At the r2SCAN+rVV10 level, the reaction CH4(g) + H* → CH3* + H2(g) (exchange with a surface group; the two bonds swap partners) at a surface Si atom on H/3C-SiC(001)-2×1 (surface supercell of 1.52 nm²) shows a transition-state interatomic distance of the C–Si bond made in the reaction of 2.19 angstrom, a TS distance between the two H atoms that become bonded of 1.06 angstrom, a d(C–H) at the TS (bond cleaved) of 1.39 angstrom, a d(Si–H) at the TS (bond cleaved) of 1.72 angstrom and a lower bound on the imaginary frequency of the transition state of 1338 cm⁻¹.